Simulation summary

PBE+D3(BJ) run on Sb₄S₃Se₃ (space group Pmc2₁), Te-for-Se substitution (5-fold site), 1 of 12 replaced finished: substitution energy E_sub = 0.4 eV
PET-MAD-S 1.6 (machine-learned potential) run on PtNi2CuAl6 (space group P3m1), Cd substituting for Al (next to 6 Ni), 1 in 18 finished: substitution energy E_sub = 1.5 eV
WC run on willemite-II silicon nitride, Al-for-Si substitution, 1 of 12 replaced (remark: doubtful: it includes the strain energy of another functional's geometry) finished: substitution energy E_sub = 1.1 eV
MACE-MPA-0 (machine-learned potential) run on HfMoC₂ (space group P3̄m1), Zr-for-Hf substitution, 1 of 9 replaced finished: substitution energy E_sub = 0.4 eV
DFT-r2SCAN run on TiZrCN (space group R3m), Ge substituting for C (next to 3 Ti and 3 Zr), 1 in 8 finished: substitution energy E_sub = 3.7 eV
DFT-r2SCAN run on MgCdS₂ (space group R3̄m), Ga-for-Cd substitution, 1 of 7 replaced finished: substitution energy E_sub = 1.1 eV
PET-OMat-S (machine-learned potential) run on Ti₂SiGe (space group Pmmm), In-for-Si substitution, 1 of 8 replaced finished: substitution energy E_sub = 1.1 eV
DFT-PBEsol run on TaNb₃N₄ (space group P6̄m2), Sn-for-Nb substitution, 1 of 9 replaced finished: substitution energy E_sub = 5.0 eV